1. Cu (Fm3̄m), Zn_Cu-H_i pair, 108-site supercell, 2.03 Å apart, sharing 4 host neighbours, H beside 5 Cu: DFT (r2SCAN) shortest hydrogen-copper distance 1.71 Å